TiTaNbRh [F-43m] | r2SCAN | conduction-electron mean free path at 300 K: 4.628 nm
Zr5MoSi4 [P4/m] | LDA | average volume per atom: 17.2 Å³/atom
Ti2Cr [Cmcm], +2.4% uniaxial strain along [010] | HISS | calculated VBM–CBM gap: 0.00 eV
Sn2ZrSe6 [R-3], biaxially strained by -2.4% in the (0001) plane | rVV10 | average volume per atom: 26.5 Å³/atom
TaNbV10 [C2/m] | r2SCAN | average volume per atom: 14.1 Å³/atom
Pb4S2SeTe [I-4m2], under an applied pressure of 1.5 GPa | HSE06 | calculated Eg^dir: 0.440 eV
CsIBr6 [R-3m] | HSE06 | calculated Eg^dir: 1.934 eV
Zn2GeSiP4 [I-42m] | PBEsol | formation energy from the elements: -0.23 eV/atom
TiNbGe2Si2 [C2] | MS-B86bl | average volume per atom: 15.1 Å³/atom
GeHgSe2 [R3m], on the lattice of SnHgSe2 | r2SCAN+rVV10 | calculated Eg^dir: 0.531 eV
ZnHgTe2 [P3m1], +1.5% biaxial strain in the (11-20) plane | r2SCAN+SOC | ΔE vs. the undeformed cell: 3.362 meV atom⁻¹ | average in-plane stress (σxx + σyy)/2 (tensile > 0): 1.113 GPa
Lu3GaN [Pm-3m] | SevenNet-0 (machine-learned potential) | vL (polycrystal): 3.741 km/s | polycrystalline shear wave velocity: 1.975 km/s | θD^el: 243.8 K